ScV3Ir12 (space group Im-3m) by r²SCAN => density of states within about 0.4 eV of the Fermi level 0.612 states/eV per atom, energy of mixing from VIr3 and ScIr3 in the Pm-3m structure -17.19 meV/atom
tetragonal SrY3In4 (space group P4/mmm), neutral Y antisite on the Sr site, 32-atom cell by PBEsol => density of states within about 0.4 eV of the Fermi level 0.613 states/eV per atom